{"compound": "single Pt atom adsorbed at a close-packed step of Mo(110)", "method": "DFT-PBEsol", "energy at the step's foot relative to the terrace [eV]": -0.470}
{"compound": "amorphous In-Ga-Zn-O (In:Ga:Zn = 1:3:2)", "system": "O atom (bonded to 2 Ga and 1 Zn; 3.35 Å from the defect) at an O vacancy (charge +2; the missing O was bonded to 1 Ga and 2 Zn; nearest metals Zn at 2.4 Å, Zn at 2.6 Å, Ga at 2.8 Å, Ga at 3.4 Å and Ga at 3.4 Å)", "method": "HSE06 on r2SCAN geometries", "remark": "such values missed their lab check; a learned potential made the glass", "quadrupole coupling C_Q of ¹⁷O [MHz]": 4.98}
{"compound": "tetragonal (P42/nmc) Hf₀.₅Zr₀.₅O₂:Y with Y at a cation-site fraction of 12.5% and compensating V_O at an O-site fraction of 3.12%", "system": "clamped to the polar phase's (001) plane at +2% biaxial strain, in its own lowest orientation, one quasi-random Hf14Zr14Y4O62 cell", "method": "DFT-PBEsol", "remark": "not checked against measurements; the tetragonal cell is distorted, and is tetragonal only on average", "mean optical permittivity": 5.10}
{"compound": "SiCl₂* → SiCl* + Cl* on the Si/Ti-terminated C54-TiSi₂(131) surface (lattice parameters a < b < c)", "method": "optB88-vdW//rev-vdW-DF2", "remark": "the same calculation in rev-vdW-DF2 missed its lab check", "activation barrier from the adsorbed reactant [eV]": 0.01, "energy of the transition state relative to the gas-phase reactant [eV]": -3.33}
{"compound": "gas-phase dissociative ionization e⁻ + hmds → (CH3)3SiN + SiMe3⁺ + 2 e⁻", "system": "parent molecule: bis(trimethylsilyl)aminyl radical", "method": "PBE0-D3(BJ)//ωB97X-D3(BJ)", "remark": "not checked against measurements", "thermochemical threshold energy at 0 K [eV]": 10.50}
{"compound": "tetragonal (P42/nmc) Hf0.5Zr0.5O2 with Sc on 12.5% of the cation sites and compensating vacancies on 3.12% of the O sites", "system": "clamped to the polar phase's (001) plane at 0% biaxial strain, in its own lowest orientation, one quasi-random Hf14Zr14Sc4O62 cell", "method": "DFT-r2SCAN", "remark": "not checked against measurements; the tetragonal cell is distorted, and is tetragonal only on average", "mean optical permittivity": 4.74}
{"compound": "zinc-blende InP", "space_group": "F-43m", "system": "Au on In's site", "method": "r2SCAN+rVV10", "Bader charge of the Au atom (defect charge 0) [e]": -0.12, "Bader charge of the Au atom (defect charge -1) [e]": -0.17, "Bader charge of the Au atom (defect charge -2) [e]": -0.22}
{"compound": "bare Ru(0001)", "system": "reaction RuO4 → RuO4* (between the inhibitors) at a full inhibitor layer of hexafluoroacetylacetone (enol) (bound by Hhfac → C5HO2F6* + ½ H2; 2.5 per nm²), 1.57 nm² cell, gas at 10 Pa", "method": "transition-state theory on optB88-vdW//r2SCAN+rVV10", "remark": "not checked against measurements; from a constrained structure, not a true saddle; the top may be a constrained point on the way into the layer; with estimated vibrations", "log10 of the rate constant of the reaction from the adsorbed state in s⁻¹ (250 °C)": 6.5}
{"compound": "Ru(PF₃)₃(a) → Ru(PF₃)₂(a) + PF₃(a) on the (110) face of CsCl-prototype RuSi terminated by both Ru and Si", "method": "RPBE//rev-vdW-DF2", "activation barrier from the adsorbed reactant [eV]": 1.04}
{"compound": "gas-phase reaction SnMe3(dmp) → SnMe3 + dmp", "system": "dmp: 3-dimethylaminopropyl", "method": "PBE0-D3(BJ)", "remark": "not checked against measurements", "bond dissociation enthalpy at 298 K [kJ/mol]": 274.1, "reaction entropy at 298 K and 1 bar [J/(mol K)]": 208}
{"compound": "N on O's site in amorphous In-Ga oxide (In:Ga = 3:1)", "system": "mean over 3 sites with 1 In + 2 Ga around the replaced O", "method": "DFT-HSE06", "remark": "a learned potential made the glass; not checked against measurements, and a related check on crystals missed", "transition level above valence band (+1/-1) [eV]": 1.90}
{"compound": "amorphous InGaZnO4", "system": "O atom (neighbours Ga at 1.91 Å (which has 5 O), In at 2.10 Å (5 O), In at 2.17 Å (6 O); 2.4 Å from the defect) at an O vacancy holding one H (charge +1; as H on metal; the missing O was bonded to 1 In and 3 Ga; nearest metals Ga at 2.0 Å, Ga at 2.3 Å, Ga at 2.4 Å, In at 2.5 Å and Ga at 3.7 Å)", "method": "DFT-r2SCAN", "remark": "not checked against measurements; a learned potential made the glass; without the cell's charged background, about 0.2 eV higher per unit of positive charge; with the core hole its sign may differ", "initial-state O 1s binding-energy shift (relative to its element's mean in the defect-free film) [eV]": -0.16, "initial-state O 1s binding-energy shift (relative to the same atom without the defect) [eV]": 0.46}
{"compound": "zinc selenide", "space_group": "F4̄3m", "system": "glide on (111) with slip vector 1/2[11̄0], in the shuffle set, with 2×10²⁰ free holes per cm³", "method": "PBEsol on r2SCAN geometries", "remark": "not checked against measurements", "unstable stacking fault energy (relaxed only along the normal) [mJ/m²]": 803}
{"compound": "CH₃C(O)CO on the (111) surface of copper", "method": "RPBE//rev-vdW-DF2", "remark": "the same calculation in rev-vdW-DF2 missed its lab check", "formation energy (against CH4(g), H2O(g) and H2(g)) [eV]": 5.95}
{"compound": "dissociative electron ionisation of isolated Mo(CO)(PH₃) (products: Mo(PH₃), CO⁺, 2 e⁻)", "method": "PBE0-D3(BJ)//ωB97X-D3(BJ)", "remark": "not checked against measurements; a ground state's spin is unsure; a species has a lower, rearranged form; the neutral has a lower form", "thermochemical threshold energy at 0 K [eV]": 15.47}
{"compound": "gallium nitride", "space_group": "P6₃mc", "system": "Fe replacing Ga at an edge-type threading dislocation with an a-type Burgers vector, Burgers vector 1/3⟨11-20⟩, line along [0001], glide plane (1-100), core structure: 5/7 ring, one defect per 10.4 Å of line", "method": "DFT-r2SCAN", "remark": "not checked against measurements", "transition level above the bulk valence band (+1/-1, at the core) [eV]": 1.58, "transition level above the bulk valence band (+1/0, in the bulk) [eV]": 0.01}
{"compound": "solid Al2(C8H20N3)H5 (C8H20N3 has SMILES CN(C)CC[N-]CCN(C)C)", "system": "molecular crystal, space group P212121, 4 formula units per primitive cell", "method": "PBE0-D4//rev-vdW-DF2", "remark": "the same calculation in rev-vdW-DF2 missed its lab check on differences between like compounds", "static sublimation energy (no vibrations) [kJ/mol]": 104.1, "sublimation enthalpy at 298 K (estimated as the static energy minus 2RT) [kJ/mol]": 99.1, "D4 dispersion part of the static sublimation energy [kJ/mol]": 86.0}
{"compound": "surface reaction CH₃C* → CH₂C* + H* on the Si-terminated IrSi(011) surface (axes b < a < c)", "method": "rev-vdW-DF2", "remark": "not checked against measurements", "reaction energy (each species adsorbed separately) [eV]": -0.02}
{"compound": "alpha-cristobalite SiO₂ (101) surface, single silanol coverage 4.9 /nm²", "system": "reaction O-SiMe3* + AlCl3 → O-AlCl2* + SiMe3Cl (inhibitor's displacement; following O-H* + SiMe3(NMe2) → O-SiMe3* + HNMe2; the grafted Si is bonded to one O of the surface), 1.63 nm² cell", "method": "r2SCAN+rVV10", "remark": "other bonds change too", "zero-point correction to the activation barrier (from the adsorbed state) [eV]": 0.01, "zero-point correction to the transition-state energy (relative to the separated reactants) [eV]": 0.05, "zero-point correction to the reaction energy (from the separated reactants to the separated products) [eV]": 0.03}
{"compound": "an antiparallel bilayer of WSi2N4 on MoSi2N4 midway between AbBcBbA BaAcAaB and AbBcBbA CbBaBbC stacking", "system": "sites lettered from the bottom, anions in capitals, strained to a common lattice", "method": "HSE06-D3(BJ) on r2SCAN+rVV10 geometries", "remark": "not checked against measurements; sensitive to the layer spacing, which this method didn't relax", "energy relative to AbBcBbA BaAcAaB stacking [meV per unit cell]": 48.37}
{"compound": "HCOOH adsorbate on a bare m-ZrO₂(1̄11) slab", "system": "coverage 0.75 per nm², reacted: split into CHO2 (on Zr) and H (on O), 1 O-H bond opened", "method": "rev-vdW-DF2//r2SCAN+rVV10", "remark": "other products may be lower", "reactive adsorption energy from the gas (negative if exothermic) [eV]": -2.41}
{"compound": "a shorted capacitor of tetragonal (P4mm) PbTiO3 (001) between Pt(001) electrodes", "system": "21 cation planes thick, ending in PbO, fcc Pt strained to fit the film, abrupt single-domain model, planes counted from the interface that the polarization points away from", "method": "r2SCAN+rVV10", "remark": "not checked against measurements", "out-of-plane polar cation-anion offset in cation plane 1 [Å]": 0.47, "out-of-plane polar cation-anion offset in cation plane 2 [Å]": 0.32, "out-of-plane polar cation-anion offset in cation plane 3 [Å]": 0.45, "out-of-plane polar cation-anion offset in cation plane 4 [Å]": 0.33, "out-of-plane polar cation-anion offset in cation plane 5 [Å]": 0.45, "out-of-plane polar cation-anion offset in cation plane 6 [Å]": 0.33}
{"compound": "rutile TiO2 with 1 Ta for Ti and 1 N for O in 16 formula units", "system": "lowest arrangement found, stress-free, space group Cm", "method": "HSE06 on r2SCAN+rVV10 geometries", "remark": "not checked against measurements", "theoretical band gap [eV]": 3.13}
{"compound": "amorphous In-Ga-Zn oxide (In:Ga:Zn = 4:2:3)", "system": "O atom (bonded to 2 In, 1 Ga and 1 Zn; 3.48 Å from the defect) at interstitial H (charge +1; as a hydroxyl; nearest metals Ga at 2.3 Å, Zn at 2.4 Å, Ga at 2.8 Å, In at 3.1 Å and Zn at 3.2 Å)", "method": "DFT-r2SCAN", "remark": "not checked against measurements; a learned potential made the glass; without the cell's charged background, about 0.2 eV higher per unit of positive charge; with the core hole its sign may differ", "initial-state O 1s binding-energy shift (relative to its element's mean in the defect-free film) [eV]": 0.29, "initial-state O 1s binding-energy shift (relative to the same atom without the defect) [eV]": 0.04}
{"compound": "RuAl", "space_group": "Pm-3m", "system": "free-standing 0.57 nm diameter [110] nanowire, 8 atoms per repeat, as Al4Ru4", "method": "DFT-r2SCAN", "remark": "magnetic here, unlike the bulk, perhaps spuriously; functionals differ widely on its moments; its moments gain little, and may vanish with more k-points", "largest atomic magnetic moment [μB]": 0.45, "lowest atomic magnetic moment (negative if opposed to the largest) [μB]": -0.02, "net sum of the atomic magnetic moments (per 8-atom cell) [μB]": 1.08}
{"compound": "molybdenite (molybdenum disulfide)", "space_group": "P6₃/mmc", "system": "sulfur–molybdenum divacancy (V_S–V_Mo), 2H polytype, at the measured lattice, charge 0, atom: S with 2 Mo at 2.28 Å, part of the defect", "method": "PBEsol ΔSCF on r2SCAN geometries", "remark": "such values missed their lab check, which had only other elements; less sure, as charge may have moved towards the hole", "core-level S 2p binding-energy shift (relative to the perfect crystal) [eV]": -0.01}
{"compound": "the reaction cyclo[C(CH2CH3)(SiCl)CHCHCHCH]* → (EtCp)* + SiCl* on Ni/Si-terminated NiSi(111)", "method": "harmonic transition-state theory on RPBE//rev-vdW-DF2", "remark": "the surface itself rearranges", "log10 of the forward rate constant in s⁻¹ (200 °C)": 6.5, "log10 of the forward rate constant in s⁻¹ (300 °C)": 7.7, "log10 of the forward rate constant in s⁻¹ (400 °C)": 8.6}
{"compound": "aqueous TaO(OH)₂-OTaO(OH)₂ + H₂O₂ reaction (Ta–O cleaved, etchant O–O bond preserved, Ta₂O₅ cluster model)", "system": "3 further explicit waters, etchant at 1 mol/L, an alternative to the lowest path found, a path on which the metal first binds the new group", "method": "PBE0-D3(BJ)/SMD//B3LYP-D4", "remark": "this method missed its lab check; the metal has fewer neighbors than in many solids, so may react far more easily than its film; the metal may hold too few waters; ωB97M-V's barriers on metals are below measured ones; forms with a further bridge, which can be much lower, were left out", "Gibbs energy barrier at 25 °C (largest rise from the reactants or any minimum reached first) [kJ/mol]": 66.6}
{"compound": "wurtzite GaN with Sc on 8.33% of the cation sites", "system": "(0001) film at -1% biaxial strain, one quasi-random Ga44Sc4N48 cell", "method": "DFT-r2SCAN", "remark": "the same calculation in r2SCAN+rVV10 missed its lab check", "optical permittivity perpendicular to c": 5.41, "optical permittivity along c": 5.64}
{"compound": "gas-phase reaction MoOF4 + SiH(OSiH3)3 → Mo(Si(OSiH3)3)(OH)F4", "system": "second reactant: a molecular model of a hydride; surface modeled: silica", "method": "PBE0-D3(BJ)//ωB97X-D3(BJ)", "remark": "not checked against measurements; a species has a lower, rearranged form", "reaction enthalpy at 298 K [kJ/mol]": 84.2}
{"compound": "beta-gallium oxide", "system": "H–C complex (Hᵢ–C_O), charge -1, at a 3-fold site of O, Cs symmetry, local vibrational mode: the highest of 4, mainly a stretch of C-H", "method": "DFT-r2SCAN", "harmonic wavenumber [cm-1]": 3176, "harmonic wavenumber (D in place of the defect's H) [cm-1]": 2326, "harmonic wavenumber (¹³C in place of ¹²C at the defect's C) [cm-1]": 3167}
{"compound": "(111) surface of iridium with 25% of its fcc hollows occupied by oxygen in a 2×2 superstructure", "system": "Si atom (in C3H9Si; bonded to 3 C, and to O of the surface) of reacted SiMe3Cl (split into C3H9Si (on O) and Cl (on Ir)), coverage 0.98 per nm²", "method": "r2SCAN+rVV10", "remark": "other products may be lower", "shortest bond length Si-C [Å]": 1.85, "longest bond length Si-C [Å]": 1.86, "bond length Si-O (to the surface) [Å]": 1.72, "height above the adsorbate-free surface's top heavy atom [Å]": 1.9}